DFT results

We ran r²SCAN+U and HSE06 on Co₃ZnF₈ (No. 21) and found that its maximum e_33 over all directions is 0.03 C/m², its maximum longitudinal piezoelectric strain constant is 0.7 pC/N, its largest piezoelectric shear constant d is 1.8 pC/N, its magnitude of the hydrostatic piezoelectric coefficient d_h is 0.0 pC/N, its effective g_33 along the optimum direction is 17.6 mV m/N and its largest squared thickness coupling factor is 0.0 %.
When CaSrSeS (No. 160) is calculated with r²SCAN+rVV10 and r²SCAN, the maximum e_33 over all directions is 0.07 C/m², the maximum longitudinal piezoelectric strain constant is 0.7 pC/N, the largest piezoelectric shear constant d is 1.2 pC/N, the magnitude of the hydrostatic piezoelectric coefficient d_h is 0.4 pC/N, the effective g_33 along the optimum direction is 7.4 mV m/N and the largest squared thickness coupling factor is 0.0 %.
When RuAsP (No. 31) is calculated with r²SCAN, the maximum e_33 over all directions is 0.07 C/m², the maximum longitudinal piezoelectric strain constant is 0.4 pC/N, the largest piezoelectric shear constant d is 0.8 pC/N, the magnitude of the hydrostatic piezoelectric coefficient d_h is 0.5 pC/N, the effective g_33 along the optimum direction is 1.6 mV m/N and the largest squared thickness coupling factor is 0.0 %.
We ran r²SCAN and HSE06 on Ca7CuPt2O12 (C2) and found that its maximum e_33 over all directions is 0.49 C/m², its maximum longitudinal piezoelectric strain constant is 3.1 pC/N, its largest piezoelectric shear constant d is 4.3 pC/N, its magnitude of the hydrostatic piezoelectric coefficient d_h is 2.4 pC/N, its effective g_33 along the optimum direction is 25.1 mV m/N and its largest squared thickness coupling factor is 1.0 %.
We ran r²SCAN+rVV10 and r²SCAN on SbSeS5 (P1) and found that its maximum e_33 over all directions is 0.38 C/m², its magnitude of the hydrostatic piezoelectric coefficient d_h is 29.1 pC/N, its largest squared thickness coupling factor is 7.7 %, its maximum TSM electromechanical coupling k² is 6.2 %, its highest e_31,f under substrate clamping is 0.18 C/m² and its maximum piezoelectric energy-harvesting figure of merit (FOM) is 0.46 GPa.
When LaCuFeO₆ (No. 1) is calculated with r²SCAN+U and HSE06, the maximum e_33 over all directions is 0.80 C/m², the maximum longitudinal piezoelectric strain constant is 12.0 pC/N, the largest piezoelectric shear constant d is 24.2 pC/N, the magnitude of the hydrostatic piezoelectric coefficient d_h is 7.2 pC/N, the effective g_33 along the optimum direction is 100 mV m/N and the largest squared thickness coupling factor is 6.1 %.
We ran r²SCAN on La₄O₄Se₂S (No. 38) and found that its maximum e_33 over all directions is 0.94 C/m², its maximum longitudinal piezoelectric strain constant is 29.0 pC/N, its largest piezoelectric shear constant d is 73.6 pC/N, its magnitude of the hydrostatic piezoelectric coefficient d_h is 1.0 pC/N, its effective g_33 along the optimum direction is 98.4 mV m/N and its largest squared thickness coupling factor is 3.0 %.
We ran r²SCAN+rVV10 and r²SCAN on SbBO₃ (No. 9) and found that its maximum e_33 over all directions is 1.05 C/m², its maximum longitudinal piezoelectric strain constant is 49.8 pC/N, its largest piezoelectric shear constant d is 46.2 pC/N, its magnitude of the hydrostatic piezoelectric coefficient d_h is 36.4 pC/N, its effective g_33 along the optimum direction is 489 mV m/N and its largest squared thickness coupling factor is 42.2 %.
We ran r²SCAN on HfAuIn (F-43m) and found that its maximum e_33 over all directions is 0.24 C/m², its maximum longitudinal piezoelectric strain constant is 1.7 pC/N, its largest piezoelectric shear constant d is 3.0 pC/N, its magnitude of the hydrostatic piezoelectric coefficient d_h is 0.0 pC/N, its effective g_33 along the optimum direction is 8.8 mV m/N and its largest squared thickness coupling factor is 0.1 %.
We ran r²SCAN on La4Bi2O9 (P1) and found that its maximum e_33 over all directions is 1.47 C/m², its maximum longitudinal piezoelectric strain constant is 36.3 pC/N, its largest piezoelectric shear constant d is 63.6 pC/N, its magnitude of the hydrostatic piezoelectric coefficient d_h is 16.6 pC/N, its effective g_33 along the optimum direction is 182 mV m/N and its largest squared thickness coupling factor is 15.5 %.
We ran r²SCAN+rVV10 and r²SCAN on MgSr₂Sb₂ (No. 36) and found that its maximum e_33 over all directions is 0.56 C/m², its maximum longitudinal piezoelectric strain constant is 26.1 pC/N, its largest piezoelectric shear constant d is 34.6 pC/N, its magnitude of the hydrostatic piezoelectric coefficient d_h is 8.2 pC/N, its effective g_33 along the optimum direction is 177 mV m/N and its largest squared thickness coupling factor is 6.1 %.
When gamma-ferric oxyhydroxide (No. 36) is calculated with r²SCAN+U+rVV10 and HSE06, the maximum e_33 over all directions is 1.00 C/m², the maximum longitudinal piezoelectric strain constant is 6.5 pC/N, the largest piezoelectric shear constant d is 10.7 pC/N, the magnitude of the hydrostatic piezoelectric coefficient d_h is 6.6 pC/N, the effective g_33 along the optimum direction is 61.2 mV m/N and the largest squared thickness coupling factor is 5.3 %.
When Y2Be2SiO7 (P-421m) is calculated with r²SCAN, the maximum e_33 over all directions is 0.52 C/m², the maximum longitudinal piezoelectric strain constant is 2.9 pC/N, the largest piezoelectric shear constant d is 6.0 pC/N, the magnitude of the hydrostatic piezoelectric coefficient d_h is 0.0 pC/N, the effective g_33 along the optimum direction is 30.1 mV m/N and the largest squared thickness coupling factor is 1.0 %.
We ran r²SCAN on CuScS2 (P3m1) and found that its maximum e_33 over all directions is 0.51 C/m², its maximum longitudinal piezoelectric strain constant is 4.9 pC/N, its largest piezoelectric shear constant d is 9.1 pC/N, its magnitude of the hydrostatic piezoelectric coefficient d_h is 1.5 pC/N, its effective g_33 along the optimum direction is 28.1 mV m/N and its largest squared thickness coupling factor is 1.0 %.
We ran r²SCAN on ordered Cd₀.₅Zn₀.₅O (No. 36) and found that its maximum e_33 over all directions is 1.03 C/m², its maximum longitudinal piezoelectric strain constant is 10.7 pC/N, its largest piezoelectric shear constant d is 20.2 pC/N, its magnitude of the hydrostatic piezoelectric coefficient d_h is 1.2 pC/N, its effective g_33 along the optimum direction is 83.9 mV m/N and its largest squared thickness coupling factor is 4.6 %.
We ran r²SCAN on chalcopyrite-type CuPN₂ and found that its maximum e_33 over all directions is 0.19 C/m², its maximum longitudinal piezoelectric strain constant is 0.7 pC/N, its largest piezoelectric shear constant d is 1.4 pC/N, its magnitude of the hydrostatic piezoelectric coefficient d_h is 0.0 pC/N, its effective g_33 along the optimum direction is 7.9 mV m/N and its largest squared thickness coupling factor is 0.1 %.
When wurtz-stannite HgCu₂SiS₄ is calculated with r²SCAN, the maximum e_33 over all directions is 0.44 C/m², the maximum longitudinal piezoelectric strain constant is 5.0 pC/N, the largest piezoelectric shear constant d is 13.0 pC/N, the magnitude of the hydrostatic piezoelectric coefficient d_h is 0.8 pC/N, the effective g_33 along the optimum direction is 41.6 mV m/N and the largest squared thickness coupling factor is 1.1 %.
When VPtO₄ (No. 109) is calculated with r²SCAN and HSE06, the maximum e_33 over all directions is 0.58 C/m², the maximum longitudinal piezoelectric strain constant is 2.2 pC/N, the largest piezoelectric shear constant d is 2.6 pC/N, the magnitude of the hydrostatic piezoelectric coefficient d_h is 0.6 pC/N, the effective g_33 along the optimum direction is 14.6 mV m/N and the largest squared thickness coupling factor is 0.4 %.
We ran r²SCAN on rhabdophane-type lanthanum phosphate and found that its maximum e_33 over all directions is 0.00 C/m², its maximum longitudinal piezoelectric strain constant is 0.0 pC/N, its largest piezoelectric shear constant d is 0.3 pC/N, its magnitude of the hydrostatic piezoelectric coefficient d_h is 0.0 pC/N, its effective g_33 along the optimum direction is 0.0 mV m/N and its largest squared thickness coupling factor is 0.0 %.
When DyPtSb (F-43m) is calculated with r²SCAN, the maximum e_33 over all directions is 0.39 C/m², the maximum longitudinal piezoelectric strain constant is 3.6 pC/N, the largest piezoelectric shear constant d is 6.2 pC/N, the magnitude of the hydrostatic piezoelectric coefficient d_h is 0.0 pC/N, the effective g_33 along the optimum direction is 20.5 mV m/N and the largest squared thickness coupling factor is 0.5 %.
When VAl₂GaO₆ (No. 146) is calculated with r²SCAN+U and HSE06, the maximum e_33 over all directions is 1.11 C/m², the maximum longitudinal piezoelectric strain constant is 4.3 pC/N, the largest piezoelectric shear constant d is 8.1 pC/N, the magnitude of the hydrostatic piezoelectric coefficient d_h is 2.3 pC/N, the effective g_33 along the optimum direction is 34.9 mV m/N and the largest squared thickness coupling factor is 2.6 %.
We ran r²SCAN on Zn₂CdO₃ (No. 9) and found that its maximum e_33 over all directions is 1.11 C/m², its maximum longitudinal piezoelectric strain constant is 11.4 pC/N, its largest piezoelectric shear constant d is 20.1 pC/N, its magnitude of the hydrostatic piezoelectric coefficient d_h is 0.6 pC/N, its effective g_33 along the optimum direction is 100 mV m/N and its largest squared thickness coupling factor is 6.3 %.
When V₃S₅ (No. 1) is calculated with r²SCAN+U and PBEsol+U, the maximum e_33 over all directions is 1.03 C/m², the maximum longitudinal piezoelectric strain constant is 15.3 pC/N, the largest piezoelectric shear constant d is 24.9 pC/N, the magnitude of the hydrostatic piezoelectric coefficient d_h is 13.3 pC/N, the effective g_33 along the optimum direction is 105 mV m/N and the largest squared thickness coupling factor is 8.8 %.
We ran r²SCAN on MgCdS2 (P-4m2) and found that its maximum e_33 over all directions is 0.35 C/m², its maximum longitudinal piezoelectric strain constant is 6.2 pC/N, its largest piezoelectric shear constant d is 11.4 pC/N, its magnitude of the hydrostatic piezoelectric coefficient d_h is 0.0 pC/N, its effective g_33 along the optimum direction is 88.5 mV m/N and its largest squared thickness coupling factor is 1.8 %.